Mg₂TiO₄ (dimagnesium titanate) in P3̄m1 (+4.5% shear strain between [1-100] and [0001]) was studied in PBEsol+DMFT, where its maximum long-time d-shell magnetic moment in the paramagnetic phase equals 0.000 Bohr magnetons and its max. instantaneous d moment equals 1.223 Bohr magnetons.

Within r²SCAN, InGaPSb in R3m (remark: without LO-TO splitting) is found to have an ω_max(Γ) of 310 cm^-1.